Crystal & Symmetry & Case & Functional & Result & measured \\
\hline
cobalt & #225 & - & PBEsol & cell length a 3.464 Å & a = 3.55 Å (fcc (β), 293 K) \\
N₂OTi₂ & #9 & C replacing N (site 1 of 2), 8.33% C substitution & r2SCAN & cell length a 8.747 Å; unit-cell edge length b 5.173 Å; cell length c 5.571 Å; mean dopant–neighbour distance over the 4 closest atoms 2.113 Å; per-atom volume change ΔV/V_0 0.805 % & - \\
SnGe6C & P3m1 & Sb substituting for Sn, 1 in 4 & PBEsol & cell length a 3.912 Å; cell length c 12.80 Å; mean dopant–neighbour distance over the 3 closest atoms 2.369 Å; per-atom volume change ΔV/V_0 0.480 % & - \\
Zn2Ti3O8 & R-3m & - & r2SCAN & cell length a 5.973 Å; cell length c 14.14 Å; mass per unit volume 4.589 g/cm3; average nearest-neighbor distance ⟨d_NN⟩ 1.950 Å; average distance between Zn and its 4 nearest neighbours 1.962 Å & ZnTi1.5O4 (alloy, spinel, Fd-3m): density = 4.52 g/cm³ (X-ray density) \\
Al2CTe & - & (11-20) film, about 7 Å thick (on the ordered crystal's own axes) & PBE & cell length a 6.345 Å; unit-cell edge length b 7.062 Å; average nearest-neighbor distance ⟨d_NN⟩ 2.101 Å; vertical distance between the top and bottom atoms 6.630 Å & - \\
rock-salt zirconium nitride & - & - & PBE & cell length a 4.584 Å; mass per unit volume 7.257 g/cm3; average nearest-neighbor distance ⟨d_NN⟩ 2.292 Å; smallest interatomic separation 2.292 Å & a = 4.567 Å (NaCl type), density = 7.3 g/cm³ (B1, X-ray) \\
SnC & P3m1 & - & PBEsol & cell length a 3.557 Å; cell length c 14.54 Å & - \\
SeTeTi & - & sheet & PBE & cell length a 3.656 Å; vertical distance between the top and bottom atoms 3.265 Å & - \\